DFT results

reaction of adsorbed MoO2Cl2 with adsorbed B to give adsorbed MoO2Cl and adsorbed BCl on Mo(321) pre-covered with 16.2 B atoms per nm², 1.11 nm² cell by rev-vdW-DF2 (remark: the barrier may be far too high, as the path may not begin at the reactant's lowest pose; the surface itself rearranges; the layer rearranges into a higher form than its reference, and a lower one may exist; the search may have missed a lower arrangement of the layer) => Mo-Cl distance in the transition state (breaking bond) 3.56 Å, Cl-B distance in the transition state (forming bond) 2.33 Å, magnitude of the transition state's imaginary frequency (rigid slab) 132 cm-1, net Bader charge on the adsorbate in the transition state -1.50 e, zero-point correction to the forward barrier -0.02 eV